VCr2 (space group Fd-3m, no. 227) by WC => density of states within about 0.4 eV of the Fermi energy 1.263 states/eV per atom
Nb9Fe2Ru (space group C2/m, no. 12), +1% biaxial strain in the (001) plane by GGA-PBEsol => density of states within about 0.4 eV of the Fermi energy 0.809 states/eV per atom, strain energy per atom 2.845 meV atom⁻¹, direction-averaged in-plane stress σip (positive for tension) 2.854 GPa